Simulation summary

Ca₅In₂P₆ [Pbam]
functional: DFT-r2SCAN
electron density of states mass: 0.76 m_e
effective density of conduction states at 300 K: 1.7e+19 per cm³
distance to the next conduction band: 0.00 eV
hole mass: 0.63 m_e
hole density of states mass: 2.5 m_e
effective density of valence states at 300 K: 1e+20 per cm³